Calculated properties

| Formula | Symmetry | System | Method | Result |
|---|---|---|---|---|
| CuIn₈O₈ (331) | Fm3̄m, No. 225 | - | DFT (r2SCAN) | surface energy γ 0.7 J m⁻² |
| ScWMoB₆ | R3m, No. 160 | - | DFT (r2SCAN) | total magnetic moment per atom 0.0 μB/atom |
| SrHf₃C₂N₂ | R3̄m, No. 166 | - | DFT (r2SCAN) | total magnetic moment per atom 0.0 μB/atom |
| La₃AlTe₆ | Cmc2₁, No. 36 | temperature: 300 | derived from AMSET without the carriers' screening of phonons (r²SCAN's bands fitted to HSE06's, with spin-orbit coupling), and from the phonons' Boltzmann equation (r²SCAN) | figure of merit zT at 900 K and optimal hole doping, with κ_l scaled from its 300 K value 0.5 |
| Ba₂CdTe₃ | Pnma, No. 62 | - | r²SCAN+rVV10 | density 5.70 g/cm³; energy relative to the most stable decomposition products -7 meV/atom; E_coh per atom 3.80 eV/atom |
| BiSbSe₃S | Cm, No. 8 | - | hybrid DFT (HSE06) | calculated band gap E_g 1.3 eV |
| GeSiAs | R-3m | temperature: 300 | Boltzmann equation in r²SCAN+D4 | average lattice thermal conductivity at 300 K from the Boltzmann transport equation with r2SCAN 38.10 W/mK; smallest principal value of the lattice thermal conductivity tensor at 300 K from r²SCAN with van der Waals interactions 3.37 W/mK; ratio of largest to smallest principal lattice thermal conductivity at 300 K from the phonon Boltzmann equation at the r²SCAN level 16.47; mean phonon Γ/ω (r2SCAN+vdW, 300 K) 0.4 %; fraction of the phonon thermal conductivity carried by interband tunneling at 300 K (r2SCAN BTE) 0.00 % |
| NaYAl₄Si₄ | P4/mmm, No. 123 | spin-paired calculation | DFT (r2SCAN) | calculated band gap E_g 0.0 eV |